Calculated properties

Task: estimate the HSE06 (partly with r2SCAN force constants) + T-matrix and Boltzmann transport result for N on As's site in zinc-blende AlAs (F-43m) (neutral) (remark: the same calculation in r2SCAN missed its lab check).
Answer: concentration of defects at which the phonon thermal conductivity at room temperature falls by 10% 5.7e+18 cm⁻³ and concentration of defects at which the phonon thermal conductivity at room temperature falls by 50% 8.8e+19 cm⁻³

Q: What does scalar-relativistic PBE0 give for a pair of neutral N and Na atoms in vacuum (classical trajectories on the repulsive branch of the lowest potential curve found, at the stated c.m. energy) (remark: not checked against measurements)?
A: The momentum transfer cross-section σ<sub>mt</sub> at a collision energy of 100 eV is 1.60 Å², the momentum transfer cross-section σ<sub>mt</sub> at a collision energy of 300 eV is 0.827 Å², the momentum transfer cross-section σ<sub>mt</sub> at a collision energy of 1000 eV is 0.349 Å² and the momentum transfer cross-section σ<sub>mt</sub> at a collision energy of 3000 eV is 0.123 Å².

Q: What does scalar-relativistic r2SCAN give for a pair of neutral Cu and Pd atoms in vacuum (unrestricted formalism, lowest electronic state obtained)?
A: The N↑ − N↓ at 1.3 Å separation is 1, the N↑ − N↓ at 1.4 Å separation is 1, the N↑ − N↓ at 1.5 Å separation is 1, the N↑ − N↓ at 1.6 Å separation is 1, the N↑ − N↓ at 1.8 Å separation is 1 and the N↑ − N↓ at 2 Å separation is 1.

Task: estimate the DD-r2SCAN result for P on Hf's site in monoclinic HfO2 (P21/c) (net spin 0 μB at charge +1 and 1 μB at charge 0, in a metastable form at charge 0) (remark: one charge is never the lowest (negative U)).
Answer: total mass-weighted distortion ΔQ (+1/0) 3.53 amu^½ Å and largest atomic displacement between the +1 and 0 charge states 0.22 Å

Task: estimate the optB88-vdW//rev-vdW-DF2 result for SiBr<sub>2</sub>Cl<sub>2</sub> on Si-terminated TiSi(210) (b < c < a setting) (remark: the same calculation in rev-vdW-DF2 missed its lab check on binding energies).
Answer: harmonic-oscillator adsorption free energy at 10 Pa, 200 °C 0.48 eV, harmonic-oscillator adsorption free energy at 10 Pa, 300 °C 0.74 eV and harmonic-oscillator adsorption free energy at 10 Pa, 400 °C 0.99 eV

Task: estimate the ωB97M-V//PBE0-D3(BJ) result for the gas-phase reaction GaH2(NEt2) → GaH + HNEt2 (remark: not checked against measurements).
Answer: ΔH<sub>rxn</sub> at 298 K 103.5 kJ/mol, Gibbs free energy change of the reaction at 298 K and 1 bar 60 kJ/mol, Gibbs free energy change of the reaction at 500 K and 1 bar 30 kJ/mol and Gibbs free energy change of the reaction at 700 K and 1 bar 1 kJ/mol

Q: What does LAK ΔSCF on r2SCAN geometries give for an O atom (neighbours Ga at 1.80 Å (which has 4 O), In at 2.05 Å (5 O), In at 2.21 Å (5 O); 3.08 Å from the defect) at interstitial H (charge -1; as H on metal; nearest metals In at 1.8 Å, In at 2.8 Å, Zn at 3.1 Å, Ga at 3.1 Å and Zn at 3.3 Å) in amorphous InGaZnO<sub>4</sub> quenched at 270 K/ps (remark: not checked against measurements; a learned potential made the glass; usually not the lowest form at this charge; without the cell's charged background, about 0.2 eV higher per unit of positive charge)?
A: The O 1s chemical shift in binding energy, referenced to the average of all O sites in the defect-free film is -0.28 eV.

Q: What does rev-vdW-DF2 give for Rh(CH<sub>2</sub>CHCH)(CO)<sub>2</sub> adsorbed on the Rh(111) surface?
A: The shortest bond from adsorbate Rh to surface Rh is 2.64 Å, the minimum adsorbate–surface C–Rh distance is 2.01 Å, the r<sub>max</sub>(Rh–C), adsorbate-internal bonds is 1.97 Å, the longest C–C bond in the adsorbed species is 1.46 Å, the r<sub>max</sub>(C–O), adsorbate-internal bonds is 1.23 Å and the Rh–O bond length in the adsorbate is 2.36 Å.

Q: What does r2SCAN+rVV10 give for the band of the Al-O stretch of OH bonded to Al (the highest in wavenumber of 3 such; one mode per cell) on Al<sub>2</sub>O<sub>3</sub> (amorphous, surface OH: 7.2 nm⁻²) (cell covering 1.1 square nanometres) (remark: such values missed their lab check in r2SCAN+rVV10; one small patch, and a learned potential made the glass)?
A: The harmonic wavenumber is 823 cm^-1.

Q: What does ωB97X-D3(BJ) give for the product complex of the gas-phase protolysis MoH2Cp2 + N2H4 → MoH2(NH2NH)Cp + CpH (singlet)?
A: The distance between the H and C atoms that become bonded in the reaction is 1.10 Å and the MBO of the H–C bond that forms in the reaction is 0.92.

Task: estimate the transition-state theory on optB88-vdW//r2SCAN+rVV10 result for the reaction [C8H20NSi]* + HfCl4 → Cl* + [C8H20NSi]HfCl3* at a full inhibitor layer of butyl(dimethylamino)dimethylsilane (bound by SiMe2(nBu)(NMe2) → SiC8H20N* + ½ H2; 2.0 per nm²) on bare tungsten(110) (in-plane cell area 1.48 nm², pressure of the gas 10 Pa) (remark: not checked against measurements; from a constrained structure, not a true saddle; the product can fall back, so it assumes a further step that takes 1 s; with estimated vibrations).
Answer: log10 of the net rate per site in s⁻¹ at 150 °C, ignoring competing reactions -18.5, log10 of the net rate per site in s⁻¹ at 250 °C, ignoring competing reactions -17.6 and log10 of the net rate per site in s⁻¹ at 350 °C, ignoring competing reactions -17.0

Q: What does HSE06 on r2SCAN geometries give for an interstitial Y atom in amorphous hydrogenated silicon carbonitride, a-SiCN:H, containing 39 at.% H (total charge +3, E<sub>F</sub> halfway between the band edges, sample mean over cells with the metal at each cell's lowest-energy site) (remark: not checked against measurements; the glass is a bond-switching model; the glass settled further in some cells)?
A: The solution energy referenced to the isolated Y atom is -1.65 eV.

Task: estimate the TASK on r2SCAN geometries result for InGaZnO4 (R3m) with Sn on 25% of the Zn sites (3.1×10²¹ cm⁻³) (crystal with Ga and Zn in separate layers, periodic array of neutral dopants, at the undoped r2SCAN lattice, no spin-orbit coupling) (remark: not checked against measurements; one dopant per cell can't show mixed charge states).
Answer: free carriers per dopant in the host bands 0.00

Q: What does ωB97M-V/SMD//B3LYP-D4 give for the first transition state in the aqueous oxidation of the Ge-Si bond of Ge(OH)2F-SiH3 (a cluster model of SiGe) by peracetic acid (3 further explicit waters, etchant at 1 mol/L, multistep oxidation; at this point: Ge-O forms and H transfer)?
A: The Wiberg bond index (WBI) for the Ge-Si bond to the departing group is 0.91, the q<sub>IAO</sub>(central Ge) is 1.35 e, the leaving Si atom charge (IAO) is 0.43 e and the Wiberg index for the partially formed Ge-O bond is 0.18.

Task: estimate the r2SCAN on r2SCAN+rVV10 geometries result for an F atom (bonded to Si of the surface; F-surface Si 1.58 Å; one of 2 alike) of reacted NF3 (split into N (on Si) and 3 × F (on Si)) on bare Si(100), with buckled dimers (p(2×2)) (coverage 0.85 per nm²) (remark: other products may be lower).
Answer: Bader charge on F in the ground state -0.84 e, Bader charge on core-ionised F, counting the hole's positive charge -0.03 e, increase in the adsorbate's Bader electron population with the core hole (an overestimate of the charge transfer) 0.19 and spread of the F 1s initial-state shifts across like atoms (highest minus lowest) 0.20 eV

Q: What does optB88-vdW on rev-vdW-DF2 geometries give for an ordered monolayer of the carboxylic acid C3H6O2 (R-COOH → RCOO* + ½ H2, R = ethyl) on (100) face of bare copper (remark: this kind of calculation missed its lab check)?
A: The packing density with the lowest energy per molecule among 3.94, 4.51 and 5.26 is 5.26 molecules/nm².

Q: What does HSE06 hybrid DFT give for the point defect C<sub>Se</sub> in cristobalite-like GeSe<sub>2</sub> (I-42d)?
A: The C–Se nearest-neighbour bond length for charge 0 is 1.82 Å, the off-center displacement of C (charge state 0) is 0.60 Å, the C–Se nearest-neighbour bond length for charge -1 is 1.86 Å, the off-center displacement of C (charge state -1) is 1.11 Å, the C–Se nearest-neighbour bond length for charge -2 is 1.87 Å and the off-center displacement of C (charge state -2) is 0.86 Å.

Task: estimate the HSE06 hybrid DFT result for a triply O-backbonded Ge dangling bond near the interface of nitrogen-incorporated GeO<sub>2</sub> on Ge(001) (within non-crystalline GeO<sub>2</sub>, 5.1 Å from interface no. 1) (remark: one site in one model; this method missed its lab check).
Answer: 0/-1 trap level above the germanium valence band edge 0.42 eV, (0/-1) charge transition level below the CBM of Ge 0.24 eV, ε(0/-1) − E<sub>VBM</sub>, a-GeO<sub>2</sub> 3.85 eV and separation between the amorphous GeO<sub>2</sub> conduction-band edge and the 0/-1 trap level, E<sub>C</sub> − E<sub>t</sub> 1.33 eV

Task: estimate the RPBE-D3//r2SCAN+rVV10 result for H<sub>2</sub>O on β-Si<sub>3</sub>N<sub>4</sub>(0001) with 6.0 F and 6.0 NH per nm² (adsorbed as the whole molecule, 0.67 per square nanometre) (remark: not checked against measurements).
Answer: adsorption energy, negative when adsorption is favourable -0.38 eV

Q: What does r2SCAN ΔSCF on r2SCAN+rVV10 geometries give for a C atom (bonded to 3 H and N; one of 6 alike) of gaseous (cyclopentadienyl)tris(dimethylamido)zirconium (ZrCp(NMe2)3) (isolated molecule) (remark: its lab check passed, but lacked some of these elements)?
A: The C 1s core ionization energy (vacuum-level reference, calibrated using one measured peak) is 290.79 eV, the shift in C 1s core ionisation energy relative to carbon attached to 4 H in CH<sub>4</sub> gas is -0.05 eV, the initial-state contribution to the C 1s core-level shift relative to C bonded to 4 H in gas-phase CH<sub>4</sub> is 0.91 eV and the final-state effect on the C 1s core-electron binding energy shift from C bonded to 4 H in gaseous CH<sub>4</sub> is -0.96 eV.

Task: estimate the ωB97X-D3(BJ) result for gaseous SeH(SH)⁻ (doublet, anion of: hydrido(sulfanyl)selenium).
Answer: distance between the central Se atom and a coordinating H atom 1.463 Å, R_Se–S 2.826 Å and H–Se–S interatomic angle 87 deg

Q: What does scalar-relativistic r2SCAN give for an isolated pair of neutral Zr and Pb atoms (lowest electronic state found, classical scattering by the repulsive part of the potential, Pb striking Zr at rest, by laboratory energy) (remark: not checked against measurements)?
A: The nuclear stopping cross section per target atom at a projectile energy of 327 eV is 801 eV Å², the nuclear stopping cross section per target atom at a projectile energy of 981 eV is 1520 eV Å², the nuclear stopping cross section per target atom at a projectile energy of 3271 eV is 2880 eV Å² and the nuclear stopping cross section per target atom at a projectile energy of 9814 eV is 4770 eV Å².

Task: estimate the r2SCAN + defect scattering theory result for Ni<sub>3</sub>Si (Pm-3m) (remark: not checked against measurements; it's magnetic in only some functionals).
Answer: dilute-limit residual resistivity increase per at.% of excess Ni, off-stoichiometry accommodated by Ni antisites on the Si sublattice 61.1 micro-ohm cm

Q: What does r2SCAN meta-GGA give for an O atom (bonded to 1 In, 1 Ga and 1 Zn at 1.83 to 2.11 Å) in amorphous In-Ga-Zn oxide (In:Ga:Zn = 2:1:1) (defect-free, quenched sample 7) (remark: such values missed their lab check; a learned potential made the glass)?
A: The ¹⁷O quadrupolar coupling constant C_Q is 2.92 MHz and the quadrupolar asymmetry parameter η<sub>Q</sub> is 0.65.

Q: What does r2SCAN meta-GGA give for B at the grain boundary of a Σ7 (321)[-111] symmetric tilt bicrystal of fcc Ir (at interstitial sites, 3.62 atoms nm⁻² of solute)?
A: The d<sub>min</sub>(B-Ir) is 2.19 Å, the boron solute charge by Bader partitioning is 0.27 e and the Δδ<sub>n</sub> (normal expansion, relative to clean GB) is 0.11 Å.

Task: estimate the scalar-relativistic Hartree-Fock result for a pair of neutral N and Ta atoms in vacuum (lowest electronic state found, head-on collision, vs. center-of-mass energy) (remark: not checked against measurements; lacks spin-orbit coupling, which matters here).
Answer: distance of closest approach at 1 eV 1.413 Å, distance of closest approach at 3 eV 1.353 Å, distance of closest approach at 10 eV 1.228 Å, distance of closest approach at 30 eV 1.064 Å and distance of closest approach at 100 eV 0.854 Å

Q: What does r2SCAN-D4//ωB97X-D3(BJ) give for ion-pair production in the gas phase (e + CF<sub>3</sub>Br → CF<sub>3</sub>⁺ + Br⁻ + e) (remark: not checked against measurements)?
A: The thermodynamic energy threshold E<sub>thr</sub> at 0 K is 8.70 eV.

Task: estimate the r2SCAN with spin–orbit coupling result for Ru<sub>2</sub>Mg<sub>3</sub> (P4<sub>1</sub>32) (r2SCAN-relaxed structure).
Answer: ρλ at constant λ 32.1 ×10⁻¹⁶ Ω m²

Task: estimate the r2SCAN+rVV10 result for one He atom on free-standing graphene with a six-atom hole (one ring) whose 6 rim atoms each carry one H (at the maximum of the minimum-energy path through the sheet).
Answer: deformation energy E<sub>def</sub> of the sheet 0.05 eV and total spin magnetic moment 0.00 μB

Q: What does rev-vdW-DF2 give for HCOOH adsorbed on the Ru(10-15) surface (remark: this method missed its lab check on binding energies; some starts fell apart, so it may be short-lived)?
A: The harmonic-oscillator adsorption free energy at 10 Pa, 200 °C is -0.04 eV, the harmonic-oscillator adsorption free energy at 10 Pa, 300 °C is 0.22 eV and the harmonic-oscillator adsorption free energy at 10 Pa, 400 °C is 0.48 eV.

Task: estimate the DD-PBE0 result for V_O in amorphous In-Zn-O (In:Zn = 1:2 at. ratio) (remark: a learned potential made the glass; not checked against measurements; some of its traps are shallow in r2SCAN, and may ionise in a larger cell).
Answer: sample-to-sample standard deviation of the ε(+2/0) charge transition level, each charge state at its most stable site 0.14 eV

Task: estimate the LAK + Boltzmann transport with a constant relaxation time result for Rh<sub>3</sub>HfB (Pm-3m) (r2SCAN-relaxed structure) (remark: the same calculation in r2SCAN missed its lab check on Hall coefficients for a constant mean free path; its Fermi surface is small, so slight doping could change this greatly; it has a gap, or nearly one, in some functional, so may be no metal; the mean Hall coefficient's sign depends on the scattering that is assumed).
Answer: initial slope dρ_H/dB of the ordinary Hall resistivity at 295 K (negative if electron-like) -1010 ×10⁻¹⁰ m³/C